Computed values

Crystal; Space group; Theory; Result; experiment
Na2 Se2 Sn1; P-3m1; HSE06 hybrid DFT; mean atomic volume 26.7 Å³/atom; -
Nb1 O4 W1; P21; r2SCAN meta-GGA; "maximum local moment m_max 0.25 μB; volume magnetization μ0M 0.00 T; energy gain of the FM state over the most stable alternative spin configuration -19 meV per magnetic atom"; -
KPt3BiS2; R-3m; r²SCAN+rVV10; formation energy per atom -0.41 eV per atom; -
zinc blende AlP; F-43m; an optimally tuned hybrid; calculated Eg 2.58 eV; band gap = 2.45 eV (300 K)